Crystal; Case; Functional; Result
first transition state in the aqueous cleavage of the Si-As bond of SiH2(OH)-AsH2 (a cluster model of arsenic-doped silicon) by HF; "3 further explicit waters, etchant at 1 mol/L, associative path; at this point: Si-F forms and 2 H transfers"; B3LYP-D4/C-PCM; "Si-As distance (bond to the leaving group) 2.404 Å; magnitude of the imaginary frequency 520 cm-1; Si-F distance (forming bond) 1.920 Å; angle between the forming bond and the bond to the leaving group 85 degrees"
second transition state in the aqueous cleavage of the Si-As bond of Si(OH)3-AsH2 (a cluster model of arsenic-doped silicon) by water; "3 further explicit waters, in pure water, associative path; at this point: Si-As breaks"; B3LYP-D4/C-PCM; "Si-As distance (bond to the leaving group) 3.255 Å; magnitude of the imaginary frequency 82 cm-1"